Simulation summary

We ran r2SCAN+rVV10 on amorphous Hf0.58La0.23Si0.14Al0.05O0.744N0.744 (remark: a learned potential made the glass; this method failed its lab check; its conductivities tend to be low) and found that its vibrational thermal conductivity at 600 K in the Allen–Feldman model is 0.823 W/(m K).
We ran r2SCAN+rVV10 on amorphous As40Se10S50 (remark: a learned potential made the glass; this method failed its lab check; its conductivities tend to be low) and found that its vibrational thermal conductivity at 100 K in the Allen–Feldman model is 0.148 W/(m K), its vibrational thermal conductivity at 150 K in the Allen–Feldman model is 0.163 W/(m K), its vibrational thermal conductivity at 200 K in the Allen–Feldman model is 0.171 W/(m K), its vibrational thermal conductivity at 250 K in the Allen–Feldman model is 0.175 W/(m K), its vibrational thermal conductivity at 400 K in the Allen–Feldman model is 0.181 W/(m K) and its vibrational thermal conductivity at 500 K in the Allen–Feldman model is 0.182 W/(m K).
When amorphous 80.2SiO2·16.8P2O5·3K2O is calculated with r2SCAN+rVV10 (remark: a learned potential made the glass; the cells have voids; this method failed its lab check; its conductivities tend to be low), the vibrational thermal conductivity at 100 K in the Allen–Feldman model is 0.383 W/(m K), the vibrational thermal conductivity at 150 K in the Allen–Feldman model is 0.527 W/(m K), the vibrational thermal conductivity at 200 K in the Allen–Feldman model is 0.630 W/(m K), the vibrational thermal conductivity at 250 K in the Allen–Feldman model is 0.705 W/(m K), the vibrational thermal conductivity at 400 K in the Allen–Feldman model is 0.844 W/(m K) and the vibrational thermal conductivity at 500 K in the Allen–Feldman model is 0.895 W/(m K).
When amorphous As5P10Te50S35 is calculated with r2SCAN+rVV10 (remark: a learned potential made the glass; this method failed its lab check; its conductivities tend to be low), the vibrational thermal conductivity at 100 K in the Allen–Feldman model is 0.125 W/(m K), the vibrational thermal conductivity at 150 K in the Allen–Feldman model is 0.131 W/(m K), the vibrational thermal conductivity at 200 K in the Allen–Feldman model is 0.133 W/(m K), the vibrational thermal conductivity at 250 K in the Allen–Feldman model is 0.134 W/(m K), the vibrational thermal conductivity at 400 K in the Allen–Feldman model is 0.136 W/(m K) and the vibrational thermal conductivity at 500 K in the Allen–Feldman model is 0.136 W/(m K).
We ran r2SCAN+rVV10 on amorphous 68.7HfO2·22.7La2O3·8.6SiO2 (remark: a learned potential made the glass; this method failed its lab check; its conductivities tend to be low) and found that its vibrational thermal conductivity at 100 K in the Allen–Feldman model is 0.393 W/(m K), its vibrational thermal conductivity at 150 K in the Allen–Feldman model is 0.525 W/(m K), its vibrational thermal conductivity at 200 K in the Allen–Feldman model is 0.620 W/(m K), its vibrational thermal conductivity at 250 K in the Allen–Feldman model is 0.686 W/(m K), its vibrational thermal conductivity at 400 K in the Allen–Feldman model is 0.787 W/(m K) and its vibrational thermal conductivity at 500 K in the Allen–Feldman model is 0.817 W/(m K).
When amorphous Si0.77Y0.23O1.442N0.295 is calculated with r2SCAN+rVV10 (remark: a learned potential made the glass; this method failed its lab check; its conductivities tend to be low), the vibrational thermal conductivity at 600 K in the Allen–Feldman model is 0.989 W/(m K).
We ran r2SCAN+rVV10 on amorphous Si57H35C8 at 2.213 g/cm³ (remark: a learned potential made the glass; the alloy has partly unmixed; this method failed its lab check; its conductivities tend to be low) and found that its vibrational thermal conductivity at 100 K in the Allen–Feldman model is 0.368 W/(m K), its vibrational thermal conductivity at 150 K in the Allen–Feldman model is 0.472 W/(m K), its vibrational thermal conductivity at 200 K in the Allen–Feldman model is 0.532 W/(m K), its vibrational thermal conductivity at 250 K in the Allen–Feldman model is 0.568 W/(m K), its vibrational thermal conductivity at 400 K in the Allen–Feldman model is 0.618 W/(m K) and its vibrational thermal conductivity at 500 K in the Allen–Feldman model is 0.632 W/(m K).
We ran r2SCAN+rVV10 on amorphous Si93N7 (mass density 2.264 g cm⁻³) (remark: a learned potential made the glass; this method failed its lab check; its conductivities tend to be low) and found that its vibrational thermal conductivity at 100 K in the Allen–Feldman model is 0.457 W/(m K), its vibrational thermal conductivity at 150 K in the Allen–Feldman model is 0.606 W/(m K), its vibrational thermal conductivity at 200 K in the Allen–Feldman model is 0.690 W/(m K), its vibrational thermal conductivity at 250 K in the Allen–Feldman model is 0.739 W/(m K), its vibrational thermal conductivity at 400 K in the Allen–Feldman model is 0.802 W/(m K) and its vibrational thermal conductivity at 500 K in the Allen–Feldman model is 0.819 W/(m K).